DFT results

According to HSE06@PBE, the zinc-blende Si₀.₅Ge₀.₅ (110) surface (5.9 Å film, hydrogen-capped) has a valence band maximum below the vacuum level of 5.0 eV. Measurements on SnS2 (P-3m1) find an ionisation energy of 6.44 eV (single crystal, 300 K, slight surface contamination, possible band bending, XPS). At the HSE06@PBE level, an atomically thin sheet of 4H-SnS₂ (P6₃mc) (3 layers) shows a valence band maximum below the vacuum level of 7.2 eV. At the rSCAN level, the polar orthorhombic ZrO₂ (100) surface (5.3 Å film) (remark: doubtful: a label or description may not fit the structure that was computed) shows a valence band maximum below the vacuum level of 7.7 eV. According to DFT (LDA), an atomically thin sheet of 1T-HfS₂ (P3̄m1) (5 layers) has a valence band maximum below the vacuum level of 6.4 eV.